| Formula | Space group | Method | Ratio of the DOS at EF to the average DOS on the emptier side | Average density of states on the emptier side [per eV per atom] |
|---|---|---|---|---|
| LaPdBi intermetallic | P6_3mc | r²SCAN | 0.13 | 0.56 |